Computed values

With r²SCAN, we obtain for an In atom (bonded to 6 O; 3.97 Å from the defect) at interstitial H (charge +1; as a hydroxyl; nearest metals In at 2.6 Å, In at 2.8 Å, In at 2.8 Å, Ga at 3.3 Å and In at 3.6 Å) in amorphous ternary oxide containing indium and gallium in a mole ratio of 2 to 1 (remark: such values missed their lab check, which had only other elements; a learned potential made the glass) a quadrupole coupling C_Q of ¹¹⁵In of -353 MHz and a field-gradient asymmetry η of 0.43.